Measurements on unstrained LiCl (Fm-3m) find a static permittivity of 11.05 (static). At the DFT-PBEsol level, rocksalt lithium chloride (No. 225) (+1% biaxial strain parallel to (110)) shows an εs of 12.1.